DFT results

[r2SCAN+rVV10 shifted to the HSE06 gap] rhombohedral Na₂AgAcCl₆ (R3, rhombohedral): refractive index at long wavelengths = 1.71, electronic permittivity = 2.93, refractive index at 589 nm = 1.74, birefringence at long wavelengths = 0.014, birefringence at 589 nm = 0.015, Abbe number = 42